Computed values

- Cu2HgSiSe2Te2 in Aem2: r²SCAN+D3(BJ) (remark: doubtful: it includes the strain energy of another functional's geometry) formation energy -0.19 eV/atom
- Ru₂Ni₃Cu₂ in R3m: r²SCAN (remark: doubtful) formation energy 0.14 eV/atom
- Hf₅MoSi₄ in P4/m: mBEEF formation energy -0.74 eV/atom
- LuAu3 in Pmmn: PBEsol formation energy -0.71 eV/atom
- InSiO3 in P-31m: r²SCAN formation energy -2.37 eV/atom
- GeBi₂S₂Te₂ in R3m, nanosheet, 1 layer: rVV10 formation energy -0.23 eV/atom
- Zr₅C₄N in Immm: PET-OMAD-S (machine-learned potential) formation energy -1.19 eV/atom
- In₅Bi in R32: r²SCAN+SOC (remark: doubtful: it includes the strain energy of another functional's geometry) formation energy 0.04 eV/atom
- HfPt₂S₆ in R3̄: r²SCAN+D3(BJ) formation energy -0.90 eV/atom
- BaCaZn in P4/nmm: LDA (remark: doubtful: it includes the strain energy of another functional's geometry) formation energy -0.01 eV/atom
- Sc₂HfB₆ in P6/mmm: HSE06 (remark: doubtful: it includes the strain energy of another functional's geometry) formation energy -0.98 eV/atom
- Sc₃Rh in Pnma: WC (remark: doubtful: it includes the strain energy of another functional's geometry) formation energy -0.54 eV/atom
- TiTaAl₄ in Cmcm: r²SCAN+SOC formation energy -0.39 eV/atom
- NaAgF2 in C2/m: SevenNet-l3i5 (machine-learned potential) formation energy -1.90 eV/atom
- IrPt₃Sb₈ in R3̄: vdW-DF2 (remark: doubtful: it includes the strain energy of another functional's geometry) formation energy -0.03 eV/atom
- ordered Sn₀.₅Ge₀.₅O₂ in I4₁md: r²SCAN formation energy -1.79 eV/atom